When Sn2AuBa2 [C2/m] is calculated with r2SCAN, the Ba 5p orbital occupancy per atom is 6.0, the barycentre of the filled part of the Ba 5p band referenced to the Fermi energy is -13.82 eV, the Au 5d orbital occupancy per atom is 9.7, the barycentre of the filled part of the Au 5d band referenced to the Fermi energy is -4.36 eV, the Sn 5s orbital occupancy per atom is 1.6 and the barycentre of the filled part of the Sn 5s band referenced to the Fermi energy is -6.93 eV. When GaRhMg4 [C2/c] is calculated with r2SCAN, the mean Bader effective charge QB of Mg is 1.42 e, the mean Bader effective charge QB of Rh is -3.00 e and the mean Bader effective charge QB of Ga is -2.67 e. We ran r2SCAN on Cr5B2P [I4/mcm] and found that its magnetization M is 0.51 μB per atom. When ordered AgIn0.25Ga0.75 [Imm2] is calculated with r2SCAN, the small-sphere absorption in water over the 400–700 nm range is 9.5 μm²/μm³ and the small-sphere absorption in water over the 700–1350 nm range is 2.3 μm²/μm³. We ran r2SCAN on PuMnBaO6 [P-31c] and found that its in-plane (ab) hole effective mass is 9.2 m0. When TiCu3O4 [P2/m] is calculated with r2SCAN+U, the energy above hull (E_hull) is 57 meV per atom and the mass per unit volume is 5.47 g/cm³. We ran r2SCAN on Sn2CoLa4 [P21/m] and found that its volume per atom is 31.2 Å^3/atom. We ran r2SCAN on Ga5Cu2Ca [Immm] and found that its Vzz at the Ca nucleus is 1.45 ×10²¹ V/m², its electric field gradient asymmetry η at the calcium nucleus is 0.32, its modulus of the calcium nuclear quadrupole coupling e²Qq/h is 1.43 MHz, its highest nuclear quadrupole resonance frequency of calcium is 0.303 MHz, its Vzz at the Cu nucleus is 1.36 ×10²¹ V/m² and its electric field gradient asymmetry η at the copper nucleus is 0.50.